Calculations on Al1 Ga1 Hg1 Se3 Te1 [P1] with N12 yield an average electron effective mass of 0.14 m₀.